{"formula": "3C-SiC", "sg": "F4̄3m, no. 216", "case": "Nᵢ defect, 3C polytype, charge -1, C1 symmetry, local vibrational mode: the highest of 2", "xc": "r²SCAN", "harmonic vibrational frequency [cm⁻¹]": 1368, "harmonic frequency ω with nitrogen-15 substituted for the defect's nitrogen-14 atom [cm⁻¹]": 1338, "harmonic wavenumber for ¹²C → ¹³C isotopic substitution at a site 1.43 Å from the N atom of the defect [cm⁻¹]": 1355}
{"formula": "Mo(acac)3* -> Mo(CH₃C(O)CC(CH₃)O)(acac)2* + H* on Mo(110), Si precoverage 11.4 per nm²", "case": "1.75 nm² cell, acac: acetylacetonate", "xc": "rev-vdW-DF2", "remark": "this method missed its lab check on clean surfaces' barriers", "activation energy from the adsorbed reactant [eV]": 0.77, "E_TS − E(gas-phase reactant) [eV]": -0.89}
{"formula": "single silver adatom on the chlorine-terminated (111) surface of silicon (one chlorine atom per top-layer atom)", "xc": "transition-state theory on rev-vdW-DF2 with r2SCAN+rVV10's prefactor", "remark": "the same calculation in r2SCAN+rVV10 missed its lab check on barriers; only a scale, as the barrier is under 3 kT", "hopping rate per path in the easiest direction at 250 °C [s⁻¹]": 1.4e+11, "hopping rate per path in the easiest direction at 400 °C [s⁻¹]": 2.5e+11}
{"formula": "RuOF₄* → RuOF₃* + F* on Ru(0001) with 11.8 × 10¹⁴ F atoms/cm² present beforehand", "case": "A = 1.02 nm²", "xc": "rev-vdW-DF2", "remark": "this method missed its lab check on clean surfaces' barriers; it binds differently on the clean surface", "transition-state destabilisation relative to the clean surface, both energies referenced to the gas (positive = less stable) [eV]": 5.13}
{"formula": "amorphous oxide of Ga and Zn in the atomic ratio 5:1", "case": "O atom (bonded to 2 Ga and 1 Zn; 3.03 Å from the defect) at interstitial H (charge -1; as H on metal; nearest metals Zn at 1.7 Å, Ga at 1.7 Å, Zn at 2.8 Å, Ga at 3.1 Å and Ga at 3.1 Å)", "xc": "HSE06 on r2SCAN geometries", "remark": "such values missed their lab check; a learned potential made the glass; usually not the lowest form at this charge; the sign means little, as η is near 1", "¹⁷O quadrupole coupling constant (C_Q) [MHz]": 5.22}
{"formula": "antiparallel bilayer of GaSe-type AlS with its upper layer shifted 5/12 of the cell's long diagonal from AbbA AccA stacking", "case": "sites lettered from the bottom, anions in capitals, AbbA BaaB is at 1/3", "xc": "r2SCAN+rVV10", "remark": "not checked against measurements", "ΔE relative to AbbA BaaB stacking [meV per unit cell]": 6.65, "distance from the top atomic plane of the lower layer to the bottom atomic plane of the upper layer [Å]": 3.323}
{"formula": "Pca2_1 HfO₂:Sr with 3.12% Sr on the cation sublattice and 1.56% compensating plus 3.12% uncompensated V_O on the O sublattice", "case": "stress-free cell, one SQS of composition Hf₃₁SrO₆₁, uniform +P to -P reversal, polar ↔ spacer layers", "xc": "HSE06 on r2SCAN+rVV10 geometries", "remark": "not checked against measurements", "ferroelectric switching energy barrier [meV per formula unit]": 68.8}
{"formula": "fluorinated anatase TiO2(001), with 4.7 terminal F per nm²", "case": "etch step HBr(g) → Br (on 1 Ti) + H (on 1 O), with the surface's Ti-F formed (HBr splitting its H-Br bond, starting over Ti and O), 1.28 nm² cell", "xc": "rev-vdW-DF2//r2SCAN+rVV10", "remark": "not checked against measurements; a higher saddle may lie on the way; the saddle covers only a later part of the step; the saddle covers only part of the step", "reverse activation barrier, E_a,rev [eV]": 0.63}
{"formula": "the aqueous cleavage of the Si-O bond of SiF3-OH by water (helped by H3PO4)", "case": "3 further explicit waters, etchant at 1 mol/L, an alternative to the lowest path found, associative path", "xc": "ωB97M-V/SMD//B3LYP-D4", "remark": "this method missed its lab check; a structure keeps a stray imaginary mode", "largest free energy barrier at 25 °C measured from the reactants or any preceding minimum [kJ mol⁻¹]": 41.5}
{"formula": "a single Ir adatom at a close-packed step of Pt(100)", "xc": "transition-state theory on r2SCAN+rVV10", "remark": "this method missed its lab check on barriers; the adatom is metastable, as it's lower once it enters or rearranges the surface; functionals disagree on its spin", "Γ_edge per path for hops along the step foot at 25 °C [s⁻¹]": 0.00014, "Γ_edge per path for hops along the step foot at 100 °C [s⁻¹]": 0.28, "Γ_edge per path for hops along the step foot at 250 °C [s⁻¹]": 1600, "Γ_edge per path for hops along the step foot at 400 °C [s⁻¹]": 200000}
{"formula": "clean 2×1-reconstructed Si₀.₂₅Ge₀.₇₅(001) surface", "case": "band of the bend of SiH bonded to two Ge and Si (the higher in wavenumber of 2 such; one mode per cell) at the reacting site after the step BH3(g) → BH2* + H* (at the two atoms of one dimer (bare Si and bare Si)), simulation cell of 2.5 nm²", "xc": "r2SCAN+rVV10", "remark": "not checked against measurements; the product may have lower forms", "infrared intensity per cell for polarization perpendicular to the surface [km/mol]": 0.0}
{"formula": "TiN(111) slab capped by a complete O plane in place of the next N plane, with one O–H bond per three capping O atoms", "case": "Al atom (in C2H6Al; bonded to 2 C, and to 2 O of the surface) of the adsorbed product of the step O-H* + AlMe3 → O-AlMe2* + CH4, surface coverage 1.08 nm⁻²", "xc": "r2SCAN ΔSCF on r2SCAN+rVV10 geometries", "remark": "its lab check passed, but had no case like this; an idealized termination; its calibration, in a metal, may not carry over; the product may have lower forms", "E_B(Al 2p3/2) (E_F = 0, calibrated to one experimental line) [eV]": 73.70}
{"formula": "Cu(111)/bcc Ta(110) CSL heterointerface containing Ar", "case": "interface of 14:10 surface cells, lattices rotated 10.2° relative to each other, Ta strain components 3.1% and -2.7%, one Cu atom per 0.78 nm² replaced by the solute at 3.1 Å from the interface", "xc": "r²SCAN", "remark": "not checked against measurements; an idealized interface, with no sites tried inside the Ta", "segregation energy relative to a substitutional site in bulk Cu (negative = favorable segregation) [eV]": -0.53}
{"formula": "Cl atom replacing Mo at the coincident-lattice interface between tetragonal MoSi₂(110) and the (0001) face of Ru", "case": "area per solute 1.24 nm², surface cell ratio 7:19, relative rotation 4.2°, residual Ru strain 1.6% / 1.3%", "xc": "PBEsol", "remark": "the same calculation in r2SCAN missed its lab check; an idealized interface, with no sites tried inside the Ru; the conductor would break within itself first", "Rice-Wang change in cleavage work per impurity atom (negative when embrittling), impurity left on the Ru side of the cleaved interface [eV]": -4.21}
{"formula": "OH-terminated amorphous SiO₂ (4.1 OH nm⁻²)", "case": "etch step (*O)3SiF + HCl(g) + NH3(g) → (*O)2SiClF + *OH + NH3(g) (HCl breaking the Si-O back bond, with NH3 as the proton's relay), Si site with initial bond lengths Si-F 1.58 Å and Si-O 1.60, 1.61, 1.63 Å, breaking the 1.63 Å bond, 1.45 nm² cell", "xc": "RPBE//r2SCAN+rVV10", "remark": "r2SCAN+rVV10 missed its lab check on barriers; a higher saddle may lie on the way; one patch of a glass that a learned potential made; one site of one small amorphous model; the reference surface relaxed to a lower form; the saddle covers only a later part of the step; the surface is metastable, as it has a lower form", "E(TS) − E(separated reactants) [eV]": 0.70}
{"formula": "inward transport of atomic fluorine at the ScSi (010) facet terminated by scandium", "case": "axes c < a < b, 1.7 F atoms/nm², from its most stable site up to 2.15 Å deep to that 2.15 to 4.3 Å deep", "xc": "BEEF-vdW on rescaled rev-vdW-DF2 geometries", "remark": "not checked against measurements; run without spin, though it may be magnetic; metastable, as a structure with a displaced host atom lies lower; not the effective barrier, as the route passes a lower minimum that would trap the atom", "energy of the saddle point relative to the starting site, without zero-point energy [eV]": -0.01}
{"formula": "InP", "sg": "F4̄3m, no. 216", "case": "recoiling P atom, E_recoil = 10.9 eV, single run, T = 0 K, N = 144 atoms, CN = 4 (In), PKA direction [0.75 0.4 1], 54° off the PKA→In bond vector, impact parameter b = 1.4 Å to P 3.9 Å ahead", "xc": "r2SCAN molecular dynamics", "remark": "may be off, as a trajectory didn't conserve energy well", "time at which the potential energy reaches its maximum [fs]": 102.1, "PKA displacement at the potential energy maximum [Å]": 4.41, "d_min(In–In) reached in the cell [Å]": 2.62, "closest approach between any indium atom and any phosphorus atom in the cell [Å]": 2.16, "d_min(P–P) reached in the cell [Å]": 1.91}
{"formula": "w-AlN", "case": "Os_Al defect, charge +2, spin 1/2, about Cs symmetry, nucleus: N with 1 Os at 1.94 Å and 3 Al at 1.94 to 1.95 Å, 1.94 Å from the atom with the most spin", "xc": "DD-PBE0 on HSE06 geometries", "remark": "the sign means little, as η is near 1", "e²Qq/h (¹⁴N) [MHz]": -2.34}
{"formula": "F-43m GaAs host with antimony incorporated at 3.12% of the arsenic lattice positions (6.9×10²⁰ cm⁻³)", "case": "periodically doped with neutral impurities, r2SCAN cell parameters from before doping, excluding SOC", "xc": "TASK on r2SCAN geometries", "remark": "the same calculation in HSE06 missed its lab check", "theoretical Δ(E_C − E_V) on doping for the host-like band edges [eV]": -0.031}
{"formula": "2×2 Ga adatom structure of clean GaN(0001̄)", "case": "reaction AsH3(g) → AsH2* + H* (dissociative adsorption; AsH2 goes to the Ga adatom and H to the N rest atom) at an adatom and the nearest rest atom (bare Ga and bare N), surface supercell of 1.05 nm²", "xc": "r2SCAN+rVV10", "remark": "this method missed its lab check on barriers; no saddle was found; the barrier from the intact adsorbed state is unknown", "forward barrier from the beginning of the reaction path [eV]": 0.00}
{"formula": "•N≡Ga3 dangling bond with an added F, near the interface of SiO₂ on polar-face GaN", "case": "1.1 Å from the SiO₂/N-face GaN(0001̄) interface (interface 2), on the GaN side", "xc": "HISS", "remark": "one site in one model; a metastable level in HSE06; a lower structure may be missing; the passivant doesn't stay bonded at the defect; the defect moves or rebonds away from this site; the same calculation in HSE06 missed its lab check", "0/-1 CTL relative to the GaN VBM [eV]": 2.64, "-1/-2 CTL relative to the GaN VBM [eV]": 2.68}
{"formula": "a regular Si-Si bond with added S near the interface of SiO2 on Si(001)", "case": "0.2 Å into the amorphous SiO2 from interface 2", "xc": "HISS", "remark": "one site in one model; shallow levels aren't counted; includes a wider rearrangement of the stack", "thermodynamically stable charge state across the entire band gap of Si [e]": 0.00}
{"formula": "rock-salt PbSe", "sg": "Fm-3m", "case": "W on Pb's site", "xc": "DD-RSH-CAM", "remark": "a charge may not be stable; a further charge may be stable; this method missed its lab check", "highest stable defect charge state [e]": 4}
{"formula": "single Bi adatom at a close-packed step on vicinal Cu(100)", "xc": "transition-state theory on r2SCAN+rVV10", "remark": "this method missed its lab check on barriers", "jump rate per path over the step edge to the lower terrace at 25 °C [s⁻¹]": 1.3e-06, "jump rate per path over the step edge to the lower terrace at 100 °C [s⁻¹]": 0.0058, "jump rate per path over the step edge to the lower terrace at 250 °C [s⁻¹]": 82, "jump rate per path over the step edge to the lower terrace at 400 °C [s⁻¹]": 16000}